[DFT (PBEsol)] beta-Si3N4, N-site C, C_N on the 2c site (3-fold axis), q = +1, off-centre relaxation: interatomic distance between C and the closest of the nitrogen atoms neighboring it or its unrelaxed position = 1.66 Å, C–N stretching force constant for the nearest N among the neighbors of C and of its initial site = 2.9 eV/Å², carbon–silicon separation (3 closest Si atoms neighbouring C or its initial position) = 1.91 Å, spring constant for stretching between carbon and each of the 3 closest silicon atoms adjacent to it or to its initial position = 10.2 eV/Å²